According to HSE06, RuZnCa2O6 (space group No. 12) has a calculated direct band gap of 0.75 eV.